When C on Y's site in rhombohedral YOF (R-3m) is calculated with hybrid DFT (HSE06) (remark: an unsure finite-size correction; the carriers may be the host's own; a charge may not be stable; the host's gap may be too narrow; this method missed its lab check), the trap level E_t − E_v (4-/5-) is 6.32 eV and the trap depth E_c − E_t (4-/5-) is 0.32 eV.
We ran G0W0 from r2SCAN + r2SCAN relaxation energies on Sb on Zn's site in MgZnO2 (Pmc21) (an ordered alloy) (remark: an unsure finite-size correction; the host's gap may be too narrow; not converged with the cell's size; not checked against measurements) and found that its trap level E_t − E_v (3+/+) is 2.26 eV.
We ran hybrid DFT (HSE06) on Mg on Si's site next to Ti on Si's site in β-Si3N4 (P63/m) (net spin 0 μB at charge -2 and 1 μB at charge -3) (remark: the pair isn't bound at some charges) and found that its trap level E_t − E_v (2-/3-) is 4.95 eV and its trap depth E_c − E_t (2-/3-) is 0.82 eV.
When a Pb_Zn center in ordered ZnSe0.25S0.75 (P-43m) (ordered alloy) is calculated with hybrid DFT (HSE06) (remark: spin-orbit coupling matters here, and is left out; the host's gap may be too narrow), the trap level E_t − E_v (2+/+) is 0.60 eV, the trap depth E_c − E_t (2+/+) is 2.43 eV, the trap level E_t − E_v (+/0) is 1.02 eV and the donor ionization energy (+/0) is 2.01 eV.
We ran DD-r2SCAN on the V_O-V_O complex in ordered Hf0.5Zr0.5O2 (Pc) (two O sites: 2 Hf + 2 Zr at d̄ = 2.19 Å, and 2 Hf + 2 Zr at d̄ = 2.19 Å, M = 1 μB (q = -1), 0 μB (q = -2), metastable at q = -2) (remark: one charge is never the lowest (negative U)) and found that its trap level E_t − E_v (-/2-) is 5.57 eV and its trap depth E_c − E_t (-/2-) is 0.76 eV.
When an Er_Mg center in ordered Mg0.75Cd0.25Te (P-43m) (ordered alloy) is calculated with r2SCAN+rVV10 with HSE06 band edges (remark: the carriers may be the host's own; spin-orbit coupling matters here, and is left out; the host's gap may be too narrow; this method missed its lab check; 4f levels left out), the trap level E_t − E_v (+/-) is 2.50 eV and the trap depth E_c − E_t (+/-) is 0.26 eV.
When a Ni_Ga center in CuAu-ordered Ga0.5Al0.5As (ordered alloy) is calculated with r2SCAN with HSE06 band edges (remark: less sure for a partly filled d or f shell; a charge may not be stable; this method missed its lab check), the trap level E_t − E_v (-/2-) is 1.59 eV and the trap depth E_c − E_t (-/2-) is 0.26 eV.
When the P_Si-C_i complex in 4H-silicon carbide (global-minimum configuration found for each charge state) is calculated with DFT (r2SCAN) (remark: the spin is unsure; not checked against measurements), the trap level E_t − E_v (+/0) is 1.20 eV, the pressure coefficient of the (+1/0) transition level relative to the valence band maximum is -6 meV/GPa and the pressure coefficient of the (+1/0) transition level relative to the conduction band, as depth below the CBM is 8 meV/GPa.
When Nb on W's site beside O on Se's site in free-standing monolayer 2H-WSe2 is calculated with dielectric-dependent range-separated hybrid r2SCAN (remark: depends on the cell's size; a charge is only barely stable; such values missed their lab check), the trap level E_t − E_v (+/0) is 0.02 eV, the donor ionization energy (+/0) is 2.56 eV and the vacuum-aligned ε(+1/0) is -5.75 eV.
When an extra Co atom in amorphous SiO2 with one OH group to six Si (mean over cells' lowest sites) is calculated with DD-PBE0 on r2SCAN geometries (remark: not checked against measurements; the glass is a bond-switching model), the trap level E_t − E_v (2+/0) is 5.79 eV.
We ran DD-r2SCAN on the N_O-V_O complex in c-indium(III) oxide (spin magnetic moments of 1 and 0 μB in charge states +2 and +1, respectively, metastable in charge state +2) (remark: one charge is never the lowest (negative U)) and found that its trap level E_t − E_v (2+/+) is 1.46 eV and its trap depth E_c − E_t (2+/+) is 2.06 eV.
We ran dielectric-dependent range-separated hybrid r2SCAN on an adatom of Cr on free-standing monolayer 1T-SnS2 (remark: at one charge the adatom has sunk in, nearly as a split interstitial; such values missed their lab check) and found that its trap level E_t − E_v (2+/+) is 0.92 eV, its trap depth E_c − E_t (2+/+) is 2.66 eV and its vacuum-aligned ε(+2/+1) is -7.10 eV.
We ran HSEsol on the Sn_Ga-Zn_Ga complex in beta-gallium(III) oxide (C2/m) (global-minimum configuration found for each charge state) (remark: the pair may not be bound; its two charges lie on unlike sites or axes; not checked against measurements) and found that its trap level E_t − E_v (2+/+) is 0.29 eV, its pressure coefficient of the (+2/+1) transition level relative to the valence band maximum is -15 meV/GPa and its pressure coefficient of the (+2/+1) transition level relative to the conduction band, as depth below the CBM is 59 meV/GPa.
When an As_In center in cubic indium(III) phosphide (F-43m) (net magnetization 1 μB (q = +1), 0 μB (q = 0)) is calculated with hybrid DFT (HSE06), the trap level E_t − E_v (+/0) is 0.91 eV and the donor ionization energy (+/0) is 0.44 eV.
When the C_O-P_Si complex in low quartz (silicon dioxide) (spin magnetic moments of 1 and 2 μB in charge states +2 and +1, respectively, metastable in charge state +1) is calculated with HISS (remark: one charge is never the lowest (negative U); it has rearranged away from the named sites; the pair isn't bound at some charges; this method missed its lab check), the trap level E_t − E_v (2+/+) is 4.13 eV and the trap depth E_c − E_t (2+/+) is 4.84 eV.
When the Ga_Zr-F_i complex in m-zirconium dioxide (global-minimum configuration found for each charge state) is calculated with hybrid DFT (HSE06) (remark: not checked against measurements), the trap level E_t − E_v (0/2-) is 2.10 eV, the pressure coefficient of the (0/-2) transition level relative to the valence band maximum is -17 meV/GPa and the pressure coefficient of the (0/-2) transition level relative to the conduction band, as depth below the CBM is 14 meV/GPa.
We ran hybrid DFT (HSE06) on a Ta_i center in A-lanthana (remark: a lower state may be missing; spin-orbit coupling matters here, and is left out; less sure for a partly filled d or f shell; r2SCAN misplaces the host's 4f levels; the host's gap may be too narrow; this method missed its lab check) and found that its acceptor ionization energy (0/-) is 4.73 eV and its trap depth E_c − E_t (0/-) is 0.50 eV.
When a Ta_Ga center in ordered Ga0.25Al0.75P (P-43m) (ordered alloy) is calculated with r2SCAN with HSE06 band edges (remark: spin-orbit coupling matters here, and is left out; less sure for a partly filled d or f shell), the trap level E_t − E_v (2+/+) is 0.69 eV, the trap depth E_c − E_t (2+/+) is 1.61 eV, the trap level E_t − E_v (+/0) is 1.27 eV and the donor ionization energy (+/0) is 1.03 eV.
We ran DD-r2SCAN on the Al_Sc-Zr_Sc complex in cubic scandia (Ia-3) (global-minimum configuration found for each charge state) (remark: not checked against measurements) and found that its acceptor ionization energy (0/-) is 5.82 eV, its pressure coefficient of the (0/-1) transition level relative to the valence band maximum is 17 meV/GPa and its pressure coefficient of the (0/-1) transition level relative to the conduction band, as depth below the CBM is -9 meV/GPa.
We ran DFT (r2SCAN) on the Te_As-V_Ga complex in zincblende gallium(III) arsenide (F-43m) (net magnetization 1 μB (q = -1), 0 μB (q = -2)) (remark: depends on the cell's size; this method missed its lab check) and found that its trap level E_t − E_v (-/2-) is 0.37 eV and its trap depth E_c − E_t (-/2-) is 0.59 eV.
We ran r2SCAN+rVV10 with HSE06 band edges on a Cl_Sb center in ordered AlSb0.5As0.5 (P-4m2) (ordered alloy) (remark: spin-orbit coupling matters here, and is left out) and found that its trap level E_t − E_v (2+/0) is 0.58 eV and its trap depth E_c − E_t (2+/0) is 0.75 eV.
We ran DD-r2SCAN on the Hf_Al-Hf_Al complex in alpha-aluminum oxide (global-minimum configuration found for each charge state) (remark: the spin is unsure; not checked against measurements) and found that its acceptor ionization energy (0/-) is 8.28 eV, its pressure coefficient of the (0/-1) transition level relative to the valence band maximum is 13 meV/GPa and its pressure coefficient of the (0/-1) transition level relative to the conduction band, as depth below the CBM is 37 meV/GPa.
We ran DD-r2SCAN on the B_Ga-Ca_Ga complex in wurtzite gallium(III) nitride (global-minimum configuration found for each charge state) (remark: not checked against measurements) and found that its acceptor ionization energy (0/-) is 1.37 eV, its pressure coefficient of the (0/-1) transition level relative to the valence band maximum is -17 meV/GPa and its pressure coefficient of the (0/-1) transition level relative to the conduction band, as depth below the CBM is 55 meV/GPa.
When Ga on Ge's site next to a vacancy of O in rutile GeO2 (P42/mnm) (in its lowest form at each charge) is calculated with DFT (r2SCAN) (remark: its two charges lie on unlike sites or axes; not checked against measurements), the trap level E_t − E_v (+/-) is 2.01 eV, the pressure coefficient of the (+1/-1) transition level relative to the valence band maximum is 1 meV/GPa and the pressure coefficient of the (+1/-1) transition level relative to the conduction band, as depth below the CBM is 50 meV/GPa.
When a Cu_Al center in B3 aluminum arsenide (global-minimum configuration found for each charge state) is calculated with hybrid DFT (HSE06) (remark: not checked against measurements), the trap level E_t − E_v (-/2-) is 1.06 eV, the pressure coefficient of the (-1/-2) transition level relative to the valence band maximum is 10 meV/GPa and the pressure coefficient of the (-1/-2) transition level relative to the conduction band, as depth below the CBM is -31 meV/GPa.
When Pt on Al's site in Ga3AlP4 (P-43m) (an ordered alloy) is calculated with G0W0 from r2SCAN + r2SCAN relaxation energies (remark: spin-orbit coupling matters here, and is left out; less sure for a partly filled d or f shell; a lower state may be missing; not converged with the cell's size; not checked against measurements), the trap level E_t − E_v (-/2-) is 1.80 eV.
When Si on Zn's site in MgZnSe2 (P-4m2) (an ordered alloy) is calculated with G0W0 from r2SCAN + r2SCAN+rVV10 relaxation energies (remark: the host's gap may be too narrow; not converged with the cell's size; not checked against measurements), the trap level E_t − E_v (2+/0) is 2.20 eV.
We ran hybrid DFT (HSE06) on interstitial Zn in Ge4Se3S (P-1) (an ordered alloy) (remark: a lower state may be missing; this method missed its lab check) and found that its trap level E_t − E_v (2+/0) is 0.77 eV and its trap depth E_c − E_t (2+/0) is 0.69 eV.
When a vacancy of Zr in ZrSiO4 (I41/amd) (net spin 0 μB at charge -2 and 1 μB at charge -3) is calculated with DFT (r2SCAN) (remark: one charge is never the lowest (negative U); this method missed its lab check), the trap level E_t − E_v (2-/3-) is 1.14 eV and the trap depth E_c − E_t (2-/3-) is 4.09 eV.
We ran DD-RSH-CAM on an As_i center in clausthalite (lead(II) selenide) (remark: a lower state may be missing; spin-orbit coupling matters here, and is left out; a charge may not be stable; this method missed its lab check) and found that its trap level E_t − E_v (3+/+) is 0.08 eV and its trap depth E_c − E_t (3+/+) is 0.45 eV.
We ran DD-RSH-CAM on a Pt_Mg center in ordered Mg0.25Zn0.75Se (P-43m) (ordered alloy) (remark: spin-orbit coupling matters here, and is left out; less sure for a partly filled d or f shell) and found that its trap level E_t − E_v (+/0) is 1.05 eV, its donor ionization energy (+/0) is 2.32 eV, its acceptor ionization energy (0/-) is 2.15 eV and its trap depth E_c − E_t (0/-) is 1.22 eV.
When a Se_P center in cubic gallium(III) phosphide is calculated with DD-RSH-CAM (remark: a less sure level; may be too deep; this method missed its lab check), the trap level E_t − E_v (+/0) is 2.20 eV and the donor ionization energy (+/0) is 0.12 eV. When GaP (F-43m) is measured, the defect level below the conduction band is 0.105 eV (for Se, donor). When GaP (zincblende, F-43m) is measured, the defect level below the conduction band is 0.102 eV (for Se, donor, P site).